First-principles data

According to PET-OMat-S (machine-learned potential), Cu2MnSiSSe3 [Cm] has a heat of formation of -0.38 eV atom⁻¹. According to HSE06 hybrid DFT, ZnNaCs2F6 [Fm-3m] (under biaxial strain of +1% in the (111) plane) has an average volume per atom of 17.3 Å^3/atom.